compound  case  method  result
gaseous Mg(NEtMe)(OH)⁻  doublet, anion of: (ethylmethylamido)(hydroxo)magnesium  ωB97X-D3(BJ)  Hirshfeld charge q(Mg) 0.05 e; net Hirshfeld charge on the ethylmethylamide ligand -0.58 e; charge on the hydroxy group from Hirshfeld population analysis -0.47 e; net Hirshfeld spin population at the Mg site 0.83; ethylmethylamido Hirshfeld spin population 0.10; Hirshfeld spin population of the OH ligand 0.06
gaseous MgH2  name: magnesium dihydride  ωB97X-D3(BJ)  Hirshfeld charge q(Mg) 0.51 e; Hirshfeld charge per H atom -0.26 e
gaseous Mg(OH)⁻  singlet, anion of: hydroxomagnesium  ωB97X-D3(BJ)  Hirshfeld charge q(Mg) -0.49 e; charge on the hydroxy group from Hirshfeld population analysis -0.51 e
gaseous MgCl(OH)⁺  doublet, cation of: chloro(hydroxo)magnesium  ωB97X-D3(BJ)  Hirshfeld charge q(Mg) 1.08 e; Hirshfeld charge q(Cl) -0.07 e; charge on the hydroxy group from Hirshfeld population analysis -0.01 e; net Hirshfeld spin population at the Mg site 0.00; net Hirshfeld spin population at the Cl site 0.42; Hirshfeld spin population of the OH ligand 0.58